First-principles data

Task: estimate the DFT-HSE06 result for the HfP2Sc2 (100) surface (P4/mbm, #127) (13.8-Å-thick slab) (remark: doubtful: it includes the strain energy of another functional's geometry).
Answer: γ_surf 1.94 J m-2